Simulation summary

## BaSrZrTiO$_6$ in Pmmm, No. 47
r²SCAN results
remark: doubtful: it includes the strain energy of another functional's geometry
Ba$_2$ZrTiO$_6$–Sr$_2$ZrTiO$_6$ mixing energy (P4/mmm endmembers as reference): 3.296 meV/atom